DFT results

Calculations on Ca2ScBiO6 [R-3] with GGA-PBEsol yield a calculated energy gap of 2.34 eV. Calculations on ZrPS [P4/nmm] with HSE (remark: doubtful: it includes the strain energy of another functional's geometry) yield a ΔHf of -1.39 eV per atom.